{"compound": "wurtzite aluminum antimonide", "system": "+0.5% biaxial strain in the (11-20) plane", "method": "DFT (PBE)", "effective mass of electrons [m₀]": 0.15, "measured": "unstrained AlSb (zincblende, F-43m): electron mass 0.39 m_e"}
{"compound": "CdZn3Se2Te2", "space_group": "Pm", "system": "at 1 GPa", "method": "r2SCAN+D4", "effective mass of electrons [m₀]": 0.11}
{"compound": "NaLi3H8N4", "space_group": "C2", "system": "at 3 GPa", "method": "DFT (PBEsol)", "effective mass of electrons [m₀]": 0.52}
{"compound": "LuScAl2O6 (lutetium scandium aluminum oxide)", "space_group": "Fm-3m", "method": "DFT (PBE)", "effective mass of electrons [m₀]": 0.65}
{"compound": "GaAlN2 (gallium aluminum nitride)", "space_group": "R3m", "method": "PW91", "effective mass of electrons [m₀]": 0.21}
{"compound": "InScAsCl", "space_group": "R3m", "method": "DFT-LDA", "effective mass of electrons [m₀]": 1.15}
{"compound": "HfSiC2", "space_group": "P63mc", "method": "WC", "effective mass of electrons [m₀]": 0.31}
{"compound": "beta-sodium disulfide", "system": "+3% biaxial strain in the (0001) plane, other dimensions held", "method": "DFT (PBEsol)", "effective mass of electrons [m₀]": 0.55}